Computed values

DFT-r2SCAN run on BT4 in Pmmn finished: OH adsorption free energy = 2.32 eV, η_OER = 1.09 V, ΔG_O* − ΔG_OH* = 2.30 eV, absolute difference between 1.6 eV and the free energy change of the OH-to-O step = 0.70 eV